Q: What does LAK on r²SCAN geometries give for a Ga atom (bonded to 5 O; 3.74 Å from the defect) at an O vacancy holding one H (charge -1; as H on metal; the missing O was bonded to 2 In and 2 Zn; nearest metals Zn at 1.9 Å, In at 2.0 Å, In at 2.5 Å, Zn at 2.8 Å and In at 3.5 Å) in amorphous InGaZnO4 (cooled at 270 K/ps) (remark: such values missed their lab check; a learned potential made the glass; metals trap two of the electrons, and in HSE06 such forms are almost never as stable as charge +1; includes a lasting rearrangement of the glass)?
A: The quadrupole coupling C_Q of ⁷¹Ga is -24.1 MHz.